- Fm-3m Cu(111) on R-3c RhF3(0001), fit 3: r2SCAN+rVV10 (remark: this method failed a lab check: work of separation) work of separation 2.14 J/m²
- SiO2(100) (P41212)/CdTe(100) heterojunction: r2SCAN+rVV10 with HSE06 band edges valence offset (film less substrate) -4.05 eV, conduction offset (film less substrate) 2.22 eV [experiment: the interface of SiO2 with CdTe: valence band offset = 4.7 eV (CdTe's edge is the higher, (111) face)]
- PbTe(110)/Na2S(110) interface, lattice match 2: r2SCAN+rVV10 work of separation 0.747 J/m², shortest distance across 2.83 Å, interface dipole 1.11 eV
- ordered InSb0.5P0.5 in I-42d: r2SCAN+rVV10 shear modulus 28 GPa, Young's modulus 71 GPa
- Mg(10-10)/FeSi2(110) interface: r2SCAN+rVV10 shortest distance across 2.55 Å, interface dipole -1.17 eV
- MnIr(110)/GdNbO4(010) interface: r2SCAN+rVV10 (remark: this method failed a lab check: work of separation) work of separation 1.56 J/m²
- CuS2(100)/InN(10-10): r2SCAN+rVV10 with HSE06 band edges (remark: this method failed a lab check: a barrier's change between two metals on one substrate) electron barrier -0.636 eV, hole barrier 1.32 eV
- Bi2MoO6(120)/trigonal SiO2(10-10) interface: r2SCAN+rVV10 shortest distance across 1.63 Å
- Fe-Ir compound Fe5Ir3 in Cmmm: r2SCAN meta-GGA shear modulus 114 GPa, Young's modulus 295 GPa
- F-43m VFeSb(110) on P21/c HfO2(10-1): r2SCAN+rVV10 with HSE06 band edges valence offset (film less substrate) 3.06 eV, conduction offset (film less substrate) -1.16 eV
- InGaN2(010) [wurtzite (10-10)]/Ge2ON2(110) heterojunction: r2SCAN+rVV10 with HSE06 band edges valence offset (film less substrate) 1.44 eV, conduction offset (film less substrate) -1.43 eV
- HfC(100)/CaO(100) interface, lattice match 2: r2SCAN+rVV10 (remark: this method failed a lab check: work of separation) work of separation 0.645 J/m²
- GdTaO4(010)/Mg2V2O7(001) heterojunction: r2SCAN+rVV10 with HSE06 band edges (remark: 4f levels left out) valence offset (film less substrate) -0.0547 eV, conduction offset (film less substrate) 1.33 eV
- interface between Ru(0001) and Li3PO4(010): r2SCAN+rVV10 with HSE06 band edges electron barrier 4.00 eV
- Cu2WS4 on phosphorene: HSE06 with r2SCAN's spin-orbit shift theoretical lower sheet's gap 1.55 eV, theoretical upper sheet's gap 2.48 eV
- Y5Ge3 on Ge(111): r2SCAN with HSE06 band edges electron barrier 0.524 eV, hole barrier 0.128 eV
- Ti9Se2(010)/KHgF3(100): r2SCAN+rVV10 with HSE06 band edges (remark: this method failed a lab check: a barrier's change between two metals on one substrate) electron barrier 0.166 eV, hole barrier 2.00 eV
- P-6m2 TaN(10-10) on Cmcm YGe3(001): r2SCAN+rVV10 work of separation 1.17 J/m², shortest distance across 2.05 Å, contact potential 1.38 eV
- BeTe(111)B/trigonal La2O3(0001) heterojunction, lattice match 2: r2SCAN+rVV10 with HSE06 band edges valence offset (film less substrate) 2.29 eV, conduction offset (film less substrate) -0.604 eV
- DyH2(110)/hexagonal GaN(11-20) interface, lattice match 3: r2SCAN+rVV10 shortest distance across 1.71 Å, interface dipole -2.38 eV
- scandium aluminum silicide (Sc2AlSi2) in P4/mbm, (211) facet: r2SCAN meta-GGA work function 4.13 eV
- 2D heterostructure AlOCl/PtSe2: HSE06 with r2SCAN's spin-orbit shift theoretical lower sheet's gap 1.74 eV, theoretical upper sheet's gap 7.51 eV
- SrCl2(111)/Mg2NF(100) interface: r2SCAN+rVV10 work of separation 0.282 J/m², shortest distance across 2.65 Å, interface dipole 0.441 eV
- LaPt2(110)/TiC(100) interface: r2SCAN+rVV10 work of separation 2.51 J/m², shortest distance across 2.06 Å, contact potential -1.37 eV
- 4H SiC(11-20)/InBr(010) heterojunction, lattice match 2: r2SCAN+rVV10 with HSE06 band edges valence offset (film less substrate) -0.785 eV, conduction offset (film less substrate) 1.05 eV
- TiIr3(110)/BaCu2S2(100) interface: r2SCAN+rVV10 (remark: this method failed a lab check: work of separation) work of separation 2.76 J/m²
- Ca0.5Sr0.5SnO3/LaY0.25Al0.75O3 heterostructure, strained to SrTiO3 (001): a dielectric-dependent hybrid + SOC (remark: this method failed a lab check: barrier for electrons) electron barrier from the first layer into the second 2.09 eV
- MoO3(100)/NaCl(110) heterojunction: r2SCAN+rVV10 with HSE06 band edges valence offset (film less substrate) -1.83 eV, conduction offset (film less substrate) -5.31 eV
- monoclinic HfZrO4(001) [ferroelectric hafnia (100)]/MgTe(10-10) interface: r2SCAN+rVV10 work of separation 0.587 J/m², shortest distance across 2.00 Å, interface dipole -0.293 eV
- MgBe2N2(0001)/Ta3N5(001) interface: r2SCAN+rVV10 work of separation 1.69 J/m², shortest distance across 1.67 Å, interface dipole -0.392 eV
- interface between Sn(100) and LiF(001): r2SCAN+rVV10 spacing 3.34 Å
- Pm-3n Nb3Pt(110) on R-3m RbYS2(10-14): r2SCAN+rVV10 shortest distance across 2.50 Å, interface dipole 1.13 eV